DFT results

At the BLYP level, the (11-20) facet of PdK4As2 in R-3m (8.3 Å thick film) shows a WF of 2.10 eV.

At the BLYP level, the (100) facet of AlSr2O4 in I4/mmm (9.4 Å thick film) shows a WF of 4.43 eV.

According to TM, the (11-20) facet of Mo3V2Nb4 in P-3m1 (9.0 Å thick film) has a WF of 4.61 eV.

At the DFT (PBEsol) level, the (11-20) facet of Al3CoRhRu in P3m1 (6.2 Å thick film) shows a WF of 4.83 eV.

At the hybrid DFT (HSE06) level, the (110) facet of Fe2NbTi3 in P4/mmm (10.4 Å thick film) shows a WF of 4.32 eV.

According to DFT (r2SCAN), the (0001) facet of Al2Ti6O in P-3m1 (13.9 Å thick film) has a WF of 4.49 eV.

According to DFT (PBEsol), the (110) facet of RuV3 in Fm-3m (4.2 Å thick film) has a WF of 4.65 eV.

According to MS0, the (110) facet of FeVTa2 in Fm-3m (8.7 Å thick film) has a WF of 4.58 eV.

At the DFT (PBEsol) level, a (0001)-oriented slab of Fe2Ru2V3 (thickness ≈ 12 Å, indices referred to the ordered cell) (remark: doubtful) shows a WF of 4.45 eV.

According to r2SCAN+D3(BJ)-ATM, the (001) facet of Sc2O in I41/amd (12.0 Å thick film) has a WF of 3.09 eV.

At the DFT (r2SCAN) level, the (110) facet of Cu4Ag in I4/mmm (7.5 Å thick film) shows a WF of 4.47 eV.

According to DFT (r2SCAN), the (10-10) surface of Mn2Rh3Sb in P-3m1 (7.5 Å film) has a WF of 4.19 eV.

According to v2-sregTM, the (001) facet of ZnRh2 in I4/mmm (21.9 Å thick film) has a WF of 5.17 eV.

At the hybrid DFT (HSE06) level, the (10-10) facet of Ni2YMgSi2 in P-3m1 (10.5 Å thick film) shows a WF of 4.68 eV.

According to DFT (PBEsol), the (010) facet of IrRb4O4 in C2/m (12.9 Å thick film) has a WF of 2.91 eV.

According to r2SCAN+SOC, the (001) surface of RhPt2Pd8 in C2/m (5.9 Å film) has a WF of 5.00 eV.

At the hybrid DFT (HSE06) level, the (001) facet of Ag2Pd in Pnma (18.1 Å thick film) (remark: doubtful) shows a WF of 4.45 eV.

At the DFT (PBEsol) level, the (100) facet of WV8 in I4/mmm (8.9 Å thick film) shows a WF of 3.87 eV.

According to DFT (PBEsol), the (100) facet of NiTbSb2 in P4/nmm (6.4 Å thick film) has a WF of 4.05 eV.

According to hybrid DFT (HSE06), the (001) facet of Al6CoRh2Ru3 in Immm (6.3 Å thick film) has a WF of 4.74 eV.

At the hybrid DFT (HSE06) level, a (100)-oriented slab of Ga3Pd (~8 Å thick, outermost Ga replaced by Cd) shows a WF of 4.12 eV.

At the rev-vdW-DF2 level, the (010) surface of Sr2PdAuIn4 in Amm2 (9.1 Å film) shows a WF of 3.74 eV.

According to DFT (PBEsol), the (100) surface of YPdBC in P4/nmm (5.6 Å film) has a WF of 3.94 eV.

According to DFT (PBEsol), the (010) facet of Rh3Ta2 in Fdd2 (9.8 Å thick film) has a WF of 4.64 eV.

At the DFT (PBEsol) level, the (101) facet of Pt2Ti2Mg in P4/mbm (9.6 Å thick film) shows a WF of 3.83 eV.

According to DFT (PBEsol), a (101)-oriented slab of AuPt4 (around 10 Å thick, {531} surface in the parent cubic setting) has a WF of 5.32 eV.

At the DFT (r2SCAN) level, the (001) surface of Mg5Rh6Cu in Immm (6.5 Å film) shows a WF of 4.43 eV.

According to DFT (PBEsol), the (100) facet of TiHfN2 in C2/m (9.3 Å thick film) has a WF of 3.48 eV.

At the DFT (LDA) level, the (100) facet of IrNbSr in P4/nmm (4.5 Å thick film) shows a WF of 1.70 eV.

According to DFT (r2SCAN), the (11-20) facet of AlRu4Ta2Ti in R-3m (6.5 Å thick film) has a WF of 4.70 eV.

According to DFT (r2SCAN), the (100) surface of Ti4MoC4 in I4/m (6.8 Å film) has a WF of 3.79 eV.

According to DFT (PBEsol), Sc substituting for Ti in a sheet of TiSn2S6 (1 in 4) has a WF of 6.72 eV.